Formula; Space group; System; Functional; Remark; Result
AlAuB4; P6/mmm; at 12 GPa; HSE12s; -; density of states within about 0.2 eV of the Fermi level 0.090 states/eV per atom
ScBi3Ru2O9; C2/m; at 20 GPa; PBEsol; doubtful; volume 11.3 Å³ per atom
La2NP; P4/nmm; at 2 GPa; PBEsol; -; calculated band gap 0.00 eV
Sn3Si4Ge7; R3m; R3m order with 29% unlike pairs; PBEsol; -; density of states within about 0.4 eV of the Fermi level 0.100 states/eV per atom
LuFeC2; P4/nmm; -; PET-OMat-S (machine-learned potential); -; energy of formation -0.33 eV per atom
FeV2TeSe5; Cm; -; LDA; -; net moment 0.21 μB per atom
W4CoGaS8; F-43m; -; PBEsol; -; density of states within about 0.4 eV of the Fermi level 0.536 states/eV per atom
Y4N3; R-3m; at 4 GPa; r2SCAN; -; "lattice constant a 3.454 Å; lattice constant c 34.12 Å; density 5.617 g/cm³; mean distance to the nearest neighbour 2.366 Å; shortest distance from N to its first shell of neighbours 2.333 Å; longest distance from N to its first shell of neighbours 2.508 Å"
CrFe5Pt; R3m; on the lattice of CrFe5Ni; SOGGA11; -; "density of states within about 0.2 eV of the Fermi level 1.425 states/eV per atom; spin polarisation near the Fermi level 1.85 %; largest spin moment on one atom 0.706 μB"
Al2Br3I3; P-6; at 3 GPa; r2SCAN+D3(BJ); -; volume 31.7 Å³ per atom
Mo2W2S7Te; P3m1; +1.6% uniaxial strain along [11-20]; r2SCAN+D3(BJ); doubtful: the gap is so narrow that the bands may be inverted; mean electron mass 0.42 electron masses
YGaGe; P63/mmc; -; PET-OMAD-S (machine-learned potential); -; bulk modulus 75 GPa